First-principles data

- ZnO (P63mc), wurtzite structure, in biaxial tension in (10-10), equal strains in the plane, free along its normal: PBEsol mean in-plane true stress (at 0.8% biaxial strain) 1.48 GPa, mean in-plane true stress (at 2% biaxial strain) 3.78 GPa, mean in-plane true stress (at 4% biaxial strain) 7.63 GPa, mean in-plane true stress (at 6% biaxial strain) 11.3 GPa, mean in-plane true stress (at 8% biaxial strain) 14.8 GPa, mean in-plane true stress (at 10% biaxial strain) 17.8 GPa